{"formula": "Al₃InN₄", "sg": "Cm, #8", "xc": "r2SCAN", "bulk modulus [GPa]": 189}
{"formula": "Lu₂O₄Sr", "sg": "Cmcm, #63", "xc": "r2SCAN", "bulk modulus [GPa]": 139}
{"formula": "N₉NaSc₉", "sg": "P4/mmm, #123", "xc": "r2SCAN", "volume [Å³ per atom]": 12}
{"formula": "Cu3SCl", "sg": "P3m1", "case": "no spin", "xc": "r2SCAN+rVV10", "volume [Å³ per atom]": 24}
{"formula": "BaIr3O6", "sg": "Cmcm", "case": "(001) surface", "xc": "r2SCAN", "surface energy [J/m²]": 0.7}
{"formula": "HfIn₂O₅", "sg": "Pnma, #62", "xc": "r2SCAN", "shear modulus [GPa]": 64, "Young's modulus [GPa]": 168}
{"formula": "CSi", "sg": "P6₃, #173", "xc": "r2SCAN", "computed band gap [eV]": 2.8, "experiment": "CSi (4H, P63mc): band gap 3.26 eV (indirect)"}
{"formula": "InLiMg₂Te₄", "sg": "I4̄, #82", "case": "(102) surface", "xc": "r2SCAN+rVV10", "surface energy [J/m²]": 0.5}